Simulation summary

| Compound | Space group | System | Method | Remark | Result |
|---|---|---|---|---|---|
| gas-phase ligand exchange between RuOF<sub>4</sub> and SiH(CH<sub>3</sub>)<sub>3</sub> to form RuH(O)F<sub>3</sub> and SiF(CH<sub>3</sub>)<sub>3</sub> | - | - | ωB97X-D3(BJ) | - | entropy of activation at 298 K with respect to the free reactants (singlet channel, 1 bar standard state) -169.1 J/(mol K); ΔZPE‡ (singlet, relative to separated reactants) 3.8 kJ/mol |
| a-InZnO (In:Zn = 1:5) | - | Zn atom (bonded to 4 O; to 5 O without the defect; 2.95 Å from the defect) at an O vacancy holding one H (charge -1; as H on metal; the missing O was bonded to 2 In and 1 Zn; nearest metals In at 1.7 Å, Zn at 1.8 Å, In at 2.6 Å, Zn at 2.8 Å and In at 3.0 Å) | r²SCAN | such values missed their lab check; a learned potential made the glass; it may ionize in a larger cell; metals trap two of the electrons, and in HSE06 such forms are almost never as stable as charge +1 | ⁶⁷Zn quadrupolar coupling constant C_Q 17.9 MHz; asymmetry parameter of the nuclear quadrupole interaction 0.64 |
| the reaction 3/2 Al(C2H5)3(g) + IrCl(CO)3(g) → IrAl(s) + 1/2 Al(C2H5)Cl2(g) + 2 C2H4(g) + 2 C2H6(g) + 3 CO(g) | - | - | RPBE//rev-vdW-DF2 | this method missed its lab check, putting depositions too far uphill | electronic reaction energy ΔE<sub>r</sub> -0.99 eV; reaction free energy ΔG(T = 200 °C, p<sub>i</sub> = 1 bar for each gas) -4.27 eV; reaction free energy ΔG(T = 300 °C, p<sub>i</sub> = 1 bar for each gas) -4.90 eV; reaction free energy ΔG(T = 400 °C, p<sub>i</sub> = 1 bar for each gas) -5.52 eV |
| H-decorated O vacancy near the interface of amorphous HfO<sub>2</sub> on amorphous Al<sub>2</sub>O<sub>3</sub> | - | within non-crystalline Al<sub>2</sub>O<sub>3</sub>, 0.9 Å from interface no. 1 | HISS | one site in one model; includes a wider rearrangement of the stack; the same calculation in HSE06 missed its lab check | (+1/-1) charge transition level above the VBM of amorphous HfO<sub>2</sub> 5.15 eV |
| ordered Hf<sub>0.5</sub>Zr<sub>0.5</sub>O<sub>2</sub> | Pc | H<sub>i</sub>–Sr<sub>Hf</sub> center, ordered phase of the alloy, minimum-energy defect configuration at each q | HSE | not checked against measurements | charge-state -1 relaxation volume, Fermi level pinned to the valence band edge 14.9 Å³; relaxation volume (charge state -1, electron reservoir at the CBM) 13.1 Å³; linear strain dependence of the formation energy under in-plane biaxial tension on (001), defect charge -1, Fermi level pinned at the valence band edge -258 meV/%; strain coefficient of the formation energy for uniaxial stress along [100], tension positive, charge state q = -1, E<sub>F</sub> = VBM -57 meV/% |
| θ-alumina | - | F<sub>O</sub>–F<sub>O</sub> center, lowest-energy configuration for each charge state | r²SCAN | not checked against measurements | (0/−1) charge transition level above the VBM 5.28 eV; pressure coefficient of the (0/-1) transition level relative to the valence band maximum 19 meV/GPa; linear pressure coefficient of E<sub>CBM</sub> − ε(0/-1) 26 meV/GPa |
| yttrium and tungsten co-doped tetragonal-phase Hf<sub>0.5</sub>Zr<sub>0.5</sub>O<sub>2</sub> (P42/nmc), at 6.25% and 3.12% of cation sites, respectively | - | 0 GPa, Zr<sub>15</sub>Hf<sub>14</sub>Y<sub>2</sub>WO<sub>64</sub> quasirandom supercell, single configuration | DFT-LDA | the same calculation in r2SCAN+rVV10 missed its lab check | tr(ε^S)/3 (static, relative) 38.1; lowest eigenvalue of the clamped static dielectric tensor 25.0; intermediate principal value of the clamped static dielectric tensor 36.7; maximum principal value of the clamped static dielectric tensor (constant strain) 52.5 |
| threefold-coordinated Si atom with one dangling bond and three Si neighbours, near the interface between HfSiO<sub>4</sub> and Si(001) | - | 0.5 Å into the Si from interface 2, the lower (001) face of Si against HfSiO4, total charge 0, reaction: Si• + H2O → Si-OH + H | r²SCAN+rVV10 | one path at one site in one model; the released atom ends up bonded, not free; an end point may not be fully relaxed; the path dips below its start; the path dips below its end; not checked against measurements | ΔE<sub>rxn</sub> -0.22 eV |
| α-cristobalite SiO2(101) with 4.9 NH2 per nm² | - | etch step (*O)3Si(NH2) + HF(g) + HF(g) → (*O)2SiF(NH2) + *OH + HF(g) (HF breaking the Si-O back bond, with a second HF as the proton's relay), 1.63 nm² cell | HSE06-D3(BJ)//r²SCAN+rVV10 with a ωB97M-V cluster correction | not checked against measurements; a better way to the gas may need less; the surface is metastable, as it has a lower form | desorption energy of the gas-phase product 0.58 eV |
| wurtzite AlN | P63mc | P on Al's site, net spin 1 μB at charge +1 and 0 μB at charge 0, in a metastable form at charge +1 | HSE | one charge is never the lowest (negative U); such values missed their lab check | Franck–Condon energy E<sub>FC</sub> in final charge state +1, from the ground-state geometry of initial charge state 0 1.43 eV; electron–phonon coupling strength (Huang–Rhys factor) in charge state +1, from the geometry of charge state 0 32; 1D effective phonon energy ħΩ, charge +1, +1/0 CCD 41 meV; Franck–Condon energy E<sub>FC</sub> in final charge state 0, from the ground-state geometry of initial charge state +1 1.75 eV; electron–phonon coupling strength (Huang–Rhys factor) in charge state 0, from the geometry of charge state +1 28; 1D effective phonon energy ħΩ, charge 0, +1/0 CCD 58 meV |
| zinc oxide | - | Re<sub>Zn</sub>, charge +2, spin 3/2, about Cs symmetry, nucleus: O with 3 Zn at 2.03 to 2.07 Å and 1 Re at 2.04 Å, 2.04 Å from the atom with the most spin | DD-PBE0 on HSE06 geometries | - | isotropic ¹⁷O hyperfine constant A<sub>iso</sub> -1.75 MHz; axial component of the ¹⁷O hyperfine tensor, (A∥ − A<sub>iso</sub>)/2 3.37 MHz; nuclear quadrupole coupling constant of ¹⁷O -2.25 MHz; site spin magnetisation (Voronoi-cell integration) 0.127 electrons |
| amorphous In-Ga-Zn oxide (In:Ga:Zn = 1:3:6) | - | O atom (bonded to 1 Ga and 3 Zn; 2.96 Å from the defect) at interstitial H (charge -1; as H on metal; nearest metals Zn at 1.7 Å, Zn at 1.7 Å, Zn at 3.1 Å, Zn at 3.1 Å and Zn at 3.3 Å) | HSE06 on r²SCAN geometries | such values missed their lab check; a learned potential made the glass; usually not the lowest form at this charge; the sign means little, as η is near 1 | oxygen-17 quadrupolar coupling C_Q -2.21 MHz |
| baddeleyite (zirconia) | - | Sc<sub>Zr</sub>, charge 0, spin 1/2, about C1 symmetry, nucleus: O with 2 Zr at 2.02 to 2.13 Å and 1 Sc at 2.06 Å, 2.79 Å from the atom with the most spin | HSE | a lower, rearranged state exists | PAW-sphere p spin population of the atom 0.024 electrons |
| aqueous cleavage of the B-N bond of B(NH<sub>2</sub>)(OH)-NHB(NH<sub>2</sub>)<sub>2</sub> (a cluster model of boron nitride) by water, assisted by H<sub>3</sub>PO<sub>4</sub> | - | microsolvated by 3 extra waters, 1 mol/L etchant, associative route | ωB97M-V/SMD//B3LYP-D4 | this method missed its lab check; no saddle was found, so a constrained structure stands in for it | ΔE<sub>elec</sub> of TS1 (B-O formation) vs. separated reactants -54.3 kJ/mol |
| bare TiO<sub>2</sub> rutile (110) surface | - | N atom (in H3N2; bonded to 2 H and N, and to Ti of the surface) of the adsorbed product of the step N2H4 → NHNH2* + H* (N2H4 dissociates at a bond to H), adsorbate coverage of 0.87 per nm² | r²SCAN ΔSCF on r²SCAN+rVV10 geometries | the product may have lower forms | binding energy E<sub>b</sub> of the nitrogen 1s level with respect to the vacuum level of the surface without adsorbates (calibrated to one measured line) 406.40 eV |
| Be-Zr codoped zincblende GaN with 8.33% and 8.33% of the cations replaced, respectively | - | 0 GPa, Ga<sub>40</sub>Be<sub>4</sub>Zr<sub>4</sub>N<sub>48</sub> quasirandom supercell, single configuration | HSE06 on r²SCAN+rVV10 geometries | this method missed its lab check | calculated VBM–CBM gap (counting any defect levels) 3.21 eV |
| a-HfO<sub>2</sub>-coated a-In<sub>3</sub>GaZn<sub>2</sub>O<sub>8</sub> | - | O atom (bonded to 1 Ga at 1.87 Å and 2 In at 2.07 to 2.22 Å; 3.4 Å from the defect's centre; 3.1 Å into the amorphous In3GaZn2O8 from the interface) at an O vacancy with added 2 H (charge +2; 1.3 Å into the amorphous In3GaZn2O8 from the interface) in a stack | PBEsol ΔSCF on HSE06 geometries | atoms' shifts narrowly missed their lab check; one small model of the interface | O 1s BE shift vs. the same atom without the defect 0.35 eV; O 1s core-level shift in the initial-state approximation, with respect to the same atom in the absence of the defect 0.44 eV; final-state term of ΔE<sub>B</sub>(O 1s) relative to the same atom in the defect-free model -0.09 eV |
| Mn at the Σ19 (331)[1-10] symmetric tilt grain boundary in fcc Cu | - | substituting for Cu, 3.59 solute atoms per nm² | r²SCAN + Landauer transport | this method missed its lab check on pure metals' clean boundaries; what a magnetic solute adds depends strongly on the functional; may not be converged | excess specific resistance relative to the clean boundary 0.093 fΩ m²; specific resistance 0.348 fΩ m²; ⟨R⟩, average electron reflection probability 28.7 %; G/A (Landauer) 0.8248 ×10¹⁵ S/m² |
| 2×1 reconstruction of clean Si<sub>0.75</sub>Ge<sub>0.25</sub>(001) | - | gain peak (mostly the Si-H stretch of SiH2 bonded to two Si) in the infrared difference spectrum (after less before, reacting groups only, field normal to the surface, 20 cm-1 line width) of the step Si2H6(g) → Si2H5* + H* (at the two atoms of one dimer (bare Si and bare Si)), A<sub>cell</sub> = 2.4 nm² | r²SCAN+rVV10 | not checked against measurements; the product may have lower forms | IR intensity gain per cell, expressed as a single line of equal peak height 7.8 km/mol |
| short-circuited Ru/wz-AlN/Ru heterostructure with all layers (0001)-oriented | - | 8 cation planes thick, hcp Ru strained to fit the film, abrupt single-domain model, with 1/3 N added for each outermost cation at its top interface, polarized toward the top interface | r²SCAN+rVV10 | the same calculation in HSE06 missed its lab check | electron barrier height for polarization directed away from the interface 3.10 eV; electron Schottky barrier height with polarization pointing toward the interface 2.97 eV; hole SBH at the interface on the tail side of the polarization vector 1.82 eV; hole SBH at the interface on the head side of the polarization vector 1.95 eV |
| P substituting for Si, plus added H, near the SiO<sub>2</sub>/Si(001) interface in structural model 3 | - | z = 0.3 Å into Si, with z = 0 at interface 1 | HSE | one site in one model; not checked against measurements | E<sub>b</sub>(H) at constant q = +1 (vs. free H atom, E<sub>b</sub> > 0 means bound) 2.10 eV |
| hydroxylated (0001) slab of hexagonal La<sub>2</sub>O<sub>3</sub> (OH coverage: 10.0 nm⁻²) | - | C atom (bonded to 3 H and C; one of 2 alike) of intact adsorbed acetylacetone (enol), adsorbate coverage of 0.83 per nm² | HSE06 ΔSCF on r²SCAN+rVV10 geometries | not checked against measurements; one of several forms of this termination; the surface is metastable, as it has a lower form; at best metastable, as a reacted form is lower; a bond of the surface opens; a little less sure, as it converged slowly | core-level C 1s binding-energy shift relative to C bonded to 3 H and C in gaseous Hacac, a mean over 2 such atoms -2.42 eV |
| MoO<sub>2</sub>Br<sub>2</sub>(ads) → MoOBr<sub>2</sub>(ads) + O(ads) on Mo(110) at a C<sub>2</sub>H<sub>5</sub> precoverage of 3.6 nm⁻² | - | lateral cell area: 1.12 nm² | harmonic transition-state theory on RPBE//rev-vdW-DF2 | the layer rearranges into a higher form than its reference, and a lower one may exist; may be too fast, as any rise to the separated fragments isn't counted | log10 of the forward rate constant in s⁻¹ at 200 °C 12.3; log10 of the forward rate constant in s⁻¹ at 300 °C 12.4; log10 of the forward rate constant in s⁻¹ at 400 °C 12.4; log10 of the reactive sticking probability at 300 °C, assuming no blocking by the layer 0.0 |
| gas-phase dissociative ionization e⁻ + Mo(NtBu)F → Mo(NtBu) + F⁺ + 2 e⁻ | - | - | CCSD(T)//ωB97X-D3(BJ) | not checked against measurements; some of this molecule's thresholds have a large triples correction; a ground state's spin is unsure; spin-contaminated | 0 K thermochemical limit for the reaction 23.49 eV |
| Ga–Sb bond cleavage in GaCl<sub>2</sub>(H<sub>2</sub>O)-SbH<sub>2</sub> (a cluster model of GaSb) by H<sub>3</sub>PO<sub>4</sub> in aqueous solution | - | microsolvated by 3 extra waters, 1 mol/L etchant, metal binds the entering ligand first | PBE0-D3(BJ)/SMD//B3LYP-D4 | this method missed its lab check; includes the metal's uptake of water; the metal may hold too few waters | free energy of the pre-reaction complex with respect to the isolated reactants at 25 °C -0.3 kJ/mol; Gibbs energy of the first transition state relative to the separated reactants (Ga-O forms, Ga-O breaks and 2 H transfers, 25 °C) 27.4 kJ/mol; free energy of intermediate 1 (bond not yet cleaved, new ligand other than water bound to the metal) at 25 °C with respect to the separated reactants -25.8 kJ/mol; Gibbs free energy of TS2 (2 H transfers) relative to the separated reactants at 25 °C 57.1 kJ/mol; Gibbs energy of the 2nd intermediate with respect to the infinitely separated reactants at 25 °C (bond retained, new group other than water coordinated to the metal) 25.4 kJ/mol; Gibbs energy of the third transition state relative to the separated reactants (Ga-O forms and Ga-Sb breaks, 25 °C) 52.2 kJ/mol |
| amorphous In-Ga-Zn-O (In:Ga:Zn = 1:1:4) | - | non-defective | r²SCAN | such values missed their lab check; a learned potential made the glass | mean size of the quadrupole coupling C_Q of ⁶⁷Zn, highest of 6 quenched samples 22.3 MHz; sample-to-sample 1σ of the mean ⁶⁷Zn quadrupolar coupling strength C_Q, 6 quenched samples 1.6 MHz; gallium-71 mean absolute C_Q (average of 6 quenched samples) 14.4 MHz; average magnitude of the ⁷¹Ga quadrupole coupling constant C_Q, minimum of 6 quenched samples 12.0 MHz; average magnitude of the ⁷¹Ga quadrupole coupling constant C_Q, maximum of 6 quenched samples 15.6 MHz; 1σ spread in mean magnitude of C_Q for ⁷¹Ga between 6 independently quenched samples 1.4 MHz |
| Si vacancy near the interface of HfO<sub>2</sub>/SiO<sub>2</sub> on Si<sub>0.75</sub>Ge<sub>0.25</sub>(001) strained in-plane to Si | - | 3.1 Å below interface 1 on the Si<sub>0.75</sub>Ge<sub>0.25</sub> side, top SiO<sub>2</sub>/Si<sub>0.75</sub>Ge<sub>0.25</sub>(001) interface | r²SCAN | one site in one model; the defect moves or rebonds away from this site; the same calculation in HSE06 missed its lab check | defect transition level (0/-2) above E<sub>V</sub> of Si<sub>0.75</sub>Ge<sub>0.25</sub> 0.15 eV |
| surface-fluorinated rutile-type SnO<sub>2</sub>(110) with an areal F density of 9.3 nm⁻² | - | reaction Sn* + 4 F* + 2 NH3(g) → Sn vacancy + SnF4(NH3)2(g) at a top Sn atom (originally bonded to 5 O and 1 F), A = 1.29 nm² per surface cell | r²SCAN+rVV10 | not checked against measurements; sensitive to the slab's thickness | overall reaction energy, normalized per atom removed 3.38 eV |
| scission of surface-bound Ru(C<sub>2</sub>H<sub>5</sub>)Cl(CO)<sub>3</sub> into surface-bound RuCl(CO)<sub>3</sub> and C<sub>2</sub>H<sub>5</sub> on the Al/Ru termination of RuAl(110) | - | - | RPBE//rev-vdW-DF2 | this method puts whole depositions too far uphill; a ligand is bound by another atom than usual | reaction energy for separately adsorbed reactants and products 0.02 eV |
| germanium (111) surface, fully hydrogen-terminated with one H per top Ge atom, after adsorbing 3.2 H per nm² | - | reaction 1/2 H2(g) → H(surface), A = 1.25 nm² per surface cell | RPBE//r²SCAN+rVV10 | r2SCAN+rVV10 missed its lab check on metals; a rebuilt layer, which a real surface needn't reach | avg. reaction energy, zero to current coverage 0.33 eV; coverage-averaged reaction energy, 1.6 nm⁻² → this coverage 0.24 eV |
| Br/Si(111) at a coverage of one Br on every top-layer Si atom | - | etch step (*Si)3SiBr + HF(g) → (*Si)2SiBrF + *SiH (HF breaking the Si-Si back bond), 1.15 nm² slab model | HSE06-D3(BJ)//r²SCAN+rVV10 | not checked against measurements; other bonds change too; the product probably lies well above its usual form | relative energy of the product (separated reactants = 0) 0.94 eV |
| amorphous In-Ga-Zn oxide (In:Ga:Zn = 2:3:1) | - | O atom (bonded to 2 Ga and 1 Zn; 2.91 Å from the defect) at an O vacancy with one H 2.5 Å away (charge -1; as H on metal; the missing O was bonded to 2 Ga and 1 Zn; the metals nearest to the vacant site are Ga at 1.4 Å, Zn at 1.6 Å, Ga at 2.9 Å, Ga at 3.4 Å and Zn at 3.4 Å) | r²SCAN | such values missed their lab check; a learned potential made the glass; metals trap two of the electrons, and in HSE06 such forms are almost never as stable as charge +1 | oxygen-17 quadrupolar coupling C_Q 5.60 MHz; asymmetry parameter of the nuclear quadrupole interaction 0.87 |